MgDy(1 1 1) surface [Pm-3m, No. 221], half a layer of Mg termination above Dy
functional: r²SCAN
E_vac − EF: 3.05 eV

BaZnSn [P63/mmc], (10-12) surface, ending in ZnSn over 2 Ba
functional: r²SCAN
E_vac − EF: 3.30 eV

Ba2MgIn7 [P-4m2], (112) surface, ending in 2 In over Ba2MgIn3
functional: r²SCAN
E_vac − EF: 3.64 eV

FeCr2Te4 [C2/m], (001) surface, ending in Te over Fe
functional: r²SCAN
E_vac − EF: 5.18 eV